Task: estimate the rev-vdW-DF2 result for the Cd5S2Se3 (11-20) surface [R3m, #160] (4.2 Å film).
Answer: calculated E_gap 2.0 eV

Q: What does HSE06 give for the RuPtNi2 (100) surface [I-4m2, #119] (3.6 Å film)?
A: The density of electronic states g(E) within roughly 0.2 eV on either side of the Fermi level is 0.374 states/eV per atom, the spin polarisation near the Fermi level is -12.83 % and the largest atomic spin magnetic moment is 2.039 μB.